First-principles data

Task: estimate the r2SCAN meta-GGA result for SrHg$_{2}$O$_{2}$Cl$_{2}$ [#14] (at a temperature of 600 K).
Answer: upper cut-off frequency enclosing 50% of the integrated spectral thermal conductivity κ(ω) 26 cm⁻¹ and upper cut-off frequency enclosing 90% of the integrated spectral thermal conductivity κ(ω) 90 cm⁻¹

Task: estimate the r²SCAN+rVV10 result for sodium hexachlorohafnate (Na$_{2}$HfCl$_{6}$) [#148] (at a temperature of 300 K).
Answer: upper cut-off frequency enclosing 50% of the integrated spectral thermal conductivity κ(ω) 34 cm⁻¹ and upper cut-off frequency enclosing 90% of the integrated spectral thermal conductivity κ(ω) 142 cm⁻¹

Q: What does r²SCAN+U give for MnFeSi$_{2}$O$_{6}$ [#15] (at a temperature of 600 K)?
A: The upper cut-off frequency enclosing 50% of the integrated spectral thermal conductivity κ(ω) is 76 cm⁻¹ and the upper cut-off frequency enclosing 90% of the integrated spectral thermal conductivity κ(ω) is 535 cm⁻¹.

Q: What does r2SCAN meta-GGA give for full-Heusler Fe$_{2}$TiSi (at a temperature of 600 K)?
A: The upper cut-off frequency enclosing 50% of the integrated spectral thermal conductivity κ(ω) is 214 cm⁻¹ and the upper cut-off frequency enclosing 90% of the integrated spectral thermal conductivity κ(ω) is 309 cm⁻¹.

Task: estimate the r²SCAN+U result for ordered inverse spinel Mg$_{2}$MnO$_{4}$ (at a temperature of 300 K).
Answer: upper cut-off frequency enclosing 50% of the integrated spectral thermal conductivity κ(ω) 90 cm⁻¹ and upper cut-off frequency enclosing 90% of the integrated spectral thermal conductivity κ(ω) 185 cm⁻¹

Task: estimate the r2SCAN meta-GGA result for Ba2Nb5O9 [P4/mmm] (at 600 K).
Answer: upper cut-off frequency enclosing 50% of the integrated spectral thermal conductivity κ(ω) 105 cm⁻¹ and upper cut-off frequency enclosing 90% of the integrated spectral thermal conductivity κ(ω) 376 cm⁻¹

Q: What does r²SCAN+rVV10 give for W$_{3}$MoSe$_{6}$S$_{2}$ [#156] (at a temperature of 600 K)?
A: The upper cut-off frequency enclosing 50% of the integrated spectral thermal conductivity κ(ω) is 80 cm⁻¹ and the upper cut-off frequency enclosing 90% of the integrated spectral thermal conductivity κ(ω) is 127 cm⁻¹.

Q: What does r2SCAN meta-GGA give for La$_{2}$MnAgAs$_{2}$O$_{2}$ [#115] (at a temperature of 600 K)?
A: The upper cut-off frequency enclosing 50% of the integrated spectral thermal conductivity κ(ω) is 60 cm⁻¹ and the upper cut-off frequency enclosing 90% of the integrated spectral thermal conductivity κ(ω) is 355 cm⁻¹.

Task: estimate the r²SCAN+rVV10 result for AlSe [P-6m2] (at 600 K).
Answer: upper cut-off frequency enclosing 50% of the integrated spectral thermal conductivity κ(ω) 68 cm⁻¹ and upper cut-off frequency enclosing 90% of the integrated spectral thermal conductivity κ(ω) 113 cm⁻¹

Task: estimate the r2SCAN meta-GGA result for BiZrTaO$_{6}$ [#163] (at a temperature of 300 K).
Answer: upper cut-off frequency enclosing 50% of the integrated spectral thermal conductivity κ(ω) 131 cm⁻¹ and upper cut-off frequency enclosing 90% of the integrated spectral thermal conductivity κ(ω) 413 cm⁻¹

Q: What does r2SCAN meta-GGA give for MgS [R3m] (at 600 K)?
A: The upper cut-off frequency enclosing 50% of the integrated spectral thermal conductivity κ(ω) is 96 cm⁻¹ and the upper cut-off frequency enclosing 90% of the integrated spectral thermal conductivity κ(ω) is 189 cm⁻¹.

Q: What does r2SCAN meta-GGA give for cubic Y2O3 [Ia-3] (at 600 K)?
A: The upper cut-off frequency enclosing 50% of the integrated spectral thermal conductivity κ(ω) is 60 cm⁻¹ and the upper cut-off frequency enclosing 90% of the integrated spectral thermal conductivity κ(ω) is 143 cm⁻¹.

Task: estimate the r2SCAN meta-GGA result for Sr$_{3}$CaIr$_{2}$O$_{9}$ [#14] (at a temperature of 300 K).
Answer: upper cut-off frequency enclosing 50% of the integrated spectral thermal conductivity κ(ω) 47 cm⁻¹ and upper cut-off frequency enclosing 90% of the integrated spectral thermal conductivity κ(ω) 87 cm⁻¹

Q: What does r2SCAN meta-GGA give for strontium orthotellurate (Sr$_{3}$TeO$_{6}$) [#14] (at a temperature of 600 K)?
A: The upper cut-off frequency enclosing 50% of the integrated spectral thermal conductivity κ(ω) is 50 cm⁻¹ and the upper cut-off frequency enclosing 90% of the integrated spectral thermal conductivity κ(ω) is 179 cm⁻¹.

Q: What does r²SCAN+U give for CaTaWO$_{6}$ [#102] (at a temperature of 300 K)?
A: The upper cut-off frequency enclosing 50% of the integrated spectral thermal conductivity κ(ω) is 61 cm⁻¹ and the upper cut-off frequency enclosing 90% of the integrated spectral thermal conductivity κ(ω) is 177 cm⁻¹.

Q: What does r2SCAN meta-GGA give for Ca$_{4}$GeSi [#166] (at a temperature of 300 K)?
A: The upper cut-off frequency enclosing 50% of the integrated spectral thermal conductivity κ(ω) is 72 cm⁻¹ and the upper cut-off frequency enclosing 90% of the integrated spectral thermal conductivity κ(ω) is 163 cm⁻¹.

Task: estimate the r2SCAN meta-GGA result for Ba2CuTaO6 [Fm-3m] (at 300 K).
Answer: upper cut-off frequency enclosing 50% of the integrated spectral thermal conductivity κ(ω) 72 cm⁻¹ and upper cut-off frequency enclosing 90% of the integrated spectral thermal conductivity κ(ω) 301 cm⁻¹

Q: What does r²SCAN+rVV10 give for InGa$_{3}$Se$_{4}$ [#186] (at a temperature of 300 K)?
A: The upper cut-off frequency enclosing 50% of the integrated spectral thermal conductivity κ(ω) is 53 cm⁻¹ and the upper cut-off frequency enclosing 90% of the integrated spectral thermal conductivity κ(ω) is 94 cm⁻¹.

Q: What does r2SCAN meta-GGA give for lead selenate (PbSeO$_{4}$) [#14] (at a temperature of 300 K)?
A: The upper cut-off frequency enclosing 50% of the integrated spectral thermal conductivity κ(ω) is 34 cm⁻¹ and the upper cut-off frequency enclosing 90% of the integrated spectral thermal conductivity κ(ω) is 395 cm⁻¹.

Q: What does r²SCAN+rVV10 give for MnP2S6 [C2] (at 600 K)?
A: The upper cut-off frequency enclosing 50% of the integrated spectral thermal conductivity κ(ω) is 55 cm⁻¹ and the upper cut-off frequency enclosing 90% of the integrated spectral thermal conductivity κ(ω) is 121 cm⁻¹.

Q: What does r²SCAN+U give for La2FeCrO6 [P21/c] (at 300 K)?
A: The upper cut-off frequency enclosing 50% of the integrated spectral thermal conductivity κ(ω) is 55 cm⁻¹ and the upper cut-off frequency enclosing 90% of the integrated spectral thermal conductivity κ(ω) is 215 cm⁻¹.

Task: estimate the r2SCAN meta-GGA result for ilmenite sodium bismuthate [#148] (at a temperature of 300 K).
Answer: upper cut-off frequency enclosing 50% of the integrated spectral thermal conductivity κ(ω) 52 cm⁻¹ and upper cut-off frequency enclosing 90% of the integrated spectral thermal conductivity κ(ω) 160 cm⁻¹

Task: estimate the r²SCAN+U result for CsCrP$_{2}$O$_{7}$ [#14] (at a temperature of 300 K).
Answer: upper cut-off frequency enclosing 50% of the integrated spectral thermal conductivity κ(ω) 62 cm⁻¹ and upper cut-off frequency enclosing 90% of the integrated spectral thermal conductivity κ(ω) 325 cm⁻¹

Q: What does r2SCAN meta-GGA give for CuRhGeS$_{4}$ [#74] (at a temperature of 300 K)?
A: The upper cut-off frequency enclosing 50% of the integrated spectral thermal conductivity κ(ω) is 52 cm⁻¹ and the upper cut-off frequency enclosing 90% of the integrated spectral thermal conductivity κ(ω) is 125 cm⁻¹.

Q: What does r2SCAN meta-GGA give for MgZn$_{2}$Se$_{3}$ [#9] (at a temperature of 300 K)?
A: The upper cut-off frequency enclosing 50% of the integrated spectral thermal conductivity κ(ω) is 40 cm⁻¹ and the upper cut-off frequency enclosing 90% of the integrated spectral thermal conductivity κ(ω) is 89 cm⁻¹.

Task: estimate the r2SCAN meta-GGA result for ErCu3O2(SeO3)2Cl [Pmmn] (at 300 K).
Answer: upper cut-off frequency enclosing 50% of the integrated spectral thermal conductivity κ(ω) 71 cm⁻¹ and upper cut-off frequency enclosing 90% of the integrated spectral thermal conductivity κ(ω) 312 cm⁻¹

Task: estimate the r²SCAN+rVV10 result for YH$_{2}$Br [#164] (at a temperature of 300 K).
Answer: upper cut-off frequency enclosing 50% of the integrated spectral thermal conductivity κ(ω) 76 cm⁻¹ and upper cut-off frequency enclosing 90% of the integrated spectral thermal conductivity κ(ω) 167 cm⁻¹

Task: estimate the r2SCAN meta-GGA result for AlSnO$_{3}$ [#162] (at a temperature of 300 K).
Answer: upper cut-off frequency enclosing 50% of the integrated spectral thermal conductivity κ(ω) 57 cm⁻¹ and upper cut-off frequency enclosing 90% of the integrated spectral thermal conductivity κ(ω) 166 cm⁻¹

Task: estimate the r2SCAN meta-GGA result for Sr6YGa(BO3)6 [R-3] (at 600 K).
Answer: upper cut-off frequency enclosing 50% of the integrated spectral thermal conductivity κ(ω) 55 cm⁻¹ and upper cut-off frequency enclosing 90% of the integrated spectral thermal conductivity κ(ω) 151 cm⁻¹

Task: estimate the r²SCAN+rVV10 result for La2GeI2 [P-3m1] (at 300 K).
Answer: upper cut-off frequency enclosing 50% of the integrated spectral thermal conductivity κ(ω) 38 cm⁻¹ and upper cut-off frequency enclosing 90% of the integrated spectral thermal conductivity κ(ω) 112 cm⁻¹

Task: estimate the r²SCAN+rVV10 result for MgPTe3 [C2/m] (at 600 K).
Answer: upper cut-off frequency enclosing 50% of the integrated spectral thermal conductivity κ(ω) 30 cm⁻¹ and upper cut-off frequency enclosing 90% of the integrated spectral thermal conductivity κ(ω) 60 cm⁻¹

Task: estimate the r²SCAN+U result for Mg5NiO6 [C2/m] (at 300 K).
Answer: upper cut-off frequency enclosing 50% of the integrated spectral thermal conductivity κ(ω) 106 cm⁻¹ and upper cut-off frequency enclosing 90% of the integrated spectral thermal conductivity κ(ω) 353 cm⁻¹